Simulation summary

* Al4SiO8 (C2/m, No. 12), ε_biax = -1.2% in the (001) plane: rigid-ion Morse (force field) V/N 9.1 Å3/atom
* PbCdSTe (R3m), -3% biaxial strain in the (0001) plane: HSE06 V/N 26.2 Å3/atom
* Al4RhCoIr (Amm2, No. 38), ε_biax = -1% in the (001) plane: r²SCAN+rVV10 V/N 13.8 Å3/atom
* Ni6Fe (R-3m, No. 166): EAM (force field) V/N 11.0 Å3/atom
* NiIrFeV (Pmmm, No. 47), ε_biax = +1% in the (001) plane: r2SCAN (remark: doubtful) V/N 12.6 Å3/atom
* Mn3CaSiGe3O12 (R-3, No. 148): PET-OMat-S (machine-learned potential) (remark: not the ground state) V/N 10.0 Å3/atom
* NiSr3 (P6_322, No. 182): MACE-MPA-0 (machine-learned potential) V/N 41.3 Å3/atom
* AuNb (P4/mmm, No. 123): r²SCAN-L V/N 17.6 Å3/atom
* SnGaPt6 (Fm-3m, No. 225), P = 12 GPa: PBEsol V/N 14.7 Å3/atom
* SnSr3Ge5P6 (Cm, No. 8): PBEsol V/N 22.2 Å3/atom
* HgIrBa2N (P4/mmm, No. 123): r2SCAN V/N 26.0 Å3/atom
* Bi2Cd (P-3m1, No. 164): PBEsol+D3 V/N 29.0 Å3/atom